1. MgPdAs (space group I4/mmm): r²SCAN magnetization M 0.00 μB/atom
2. cubic antiperovskite Ca3GeO: r²SCAN magnetization M 0.00 μB/atom
3. TaWO5I (space group Cm): r²SCAN+rVV10 magnetization M 0.00 μB/atom
4. Hg3O2 (space group P-1): rev-vdW-DF2 magnetization M 0.00 μB/atom
5. RbNaSiO3 (space group Pc): r²SCAN magnetization M 0.00 μB/atom
6. LiCaPb (space group P-6m2): r²SCAN magnetization M 0.00 μB/atom
7. Rb2H(OH) (space group Cm): r²SCAN+rVV10 magnetization M 0.00 μB/atom
8. NiPtCuAl (space group P4/nmm): r²SCAN magnetization M 0.00 μB/atom
9. AsBr5Cl4 (space group I-4): rev-vdW-DF2 magnetization M 0.00 μB/atom
10. hexagonal La2O3 (space group P-3m1): r²SCAN magnetization M 0.00 μB/atom
11. Zn2(NH2)F3 (space group Cm): HSE06 magnetization M 0.00 μB/atom
12. BiSbSe2S (space group R3m): r²SCAN+rVV10 magnetization M 0.00 μB/atom
13. La2Ru2I (space group R-3m): r²SCAN+rVV10 (remark: the magnetic order is undecided) magnetization M 0.26 μB/atom
14. NiThF6 (space group R-3): r²SCAN+U (remark: the magnetic order is undecided) magnetization M 0.25 μB/atom
15. LiCuZnS2 (space group P3m1): r²SCAN magnetization M 0.00 μB/atom
16. Ra2AgBi (space group Fm-3m): r²SCAN magnetization M 0.00 μB/atom
17. Li2CeF6 (space group P-31m): r²SCAN+rVV10 magnetization M 0.00 μB/atom
18. YAgPo2 (space group P3m1): HSE06 magnetization M 0.00 μB/atom
19. LiAlH4 (space group P21/c): r²SCAN magnetization M 0.00 μB/atom
20. Na2Tl2SiTe4 (space group C2/c): r²SCAN+rVV10 magnetization M 0.00 μB/atom
21. CuBe2InTe4 (space group I-42m): r²SCAN magnetization M 0.00 μB/atom
22. Na3VOS3 (space group R3m): r²SCAN+rVV10 magnetization M 0.00 μB/atom
23. sodium sulfide (Na2S) (space group P-62m): GGA-PBE magnetization M 0.00 μB/atom
24. NiPtBe2 (space group Fm-3m): r²SCAN magnetization M 0.00 μB/atom
25. CaCu2Al3 (space group P6/mmm): r²SCAN magnetization M 0.00 μB/atom
26. AgCd2IO6 (space group R3): r²SCAN magnetization M 0.00 μB/atom
27. CdTh(PO4)2 (space group P-1): r²SCAN magnetization M 0.00 μB/atom
28. PbP2O7 (space group P2_12_12_1): r²SCAN magnetization M 0.00 μB/atom
29. antiperovskite Ni3InC: GGA-PBEsol magnetization M 0.00 μB/atom
30. CsRuIrAs2 (space group P4_2/mmc): r²SCAN magnetization M 0.00 μB/atom
31. gamma′-tetrairon nitride: GGA-PBE magnetization M 1.99 μB/atom [measured: saturation moment per atom = 1.78 μB]
32. Zr2Be2P3 (space group R-3m): r²SCAN magnetization M 0.00 μB/atom